Computed values

When La₃Zn₂ intermetallic (space group I4/mmm, tetragonal) is calculated with r2SCAN, the mean formation energy of a set of vacancies is 1.30 eV.

When the indium gallium nitride InGaN₂ (space group Pmc2₁, orthorhombic) is calculated with DD-r2SCANH with spin-orbit coupling, the DD-r2SCANH minimum direct gap minus fundamental gap is 0.00 eV.

We ran r2SCAN on Li2CdSiS4 (space group Pmn21) and found that its E_f is -1.14 eV per atom.

When D022 TiAl₃ is calculated with RPA on RPBE's orbitals, for r2SCAN's lowest face, the E_surf (RPA) is 1.66 J/m².

When Sr₂ZnAsN (space group P2₁/m, monoclinic) is calculated with r2SCAN, the calculated density is 4.84 g/cm^3, the energy relative to the most stable decomposition products is -58 meV/atom and the cohesive energy E_c is 3.54 eV per atom.

We ran r2SCAN+rVV10 on a (1 1 2)-oriented surface of palladium selenide Pd₃Se (space group Cmcm, orthorhombic) and found that its work function Φ is 5.10 eV.

When the calcium palladium antimonide CaPd₃Sb₂ (space group C2/m, monoclinic) is calculated with r2SCAN, the mean formation energy of a set of vacancies is 1.01 eV.

We ran r2SCAN on a dilute Cu impurity in hafnium carbide Hf₆C (space group P-31m, trigonal) and found that its enthalpy of dissolution per Cu atom is 1.59 eV, its heat of solution of copper at its solubility limit is 2.05 eV, its ΔV_rel(Cu) is -8.9 Å^3 and its change in heat of solution ΔH_sol on going from the elemental reference to saturation is 0.46 eV.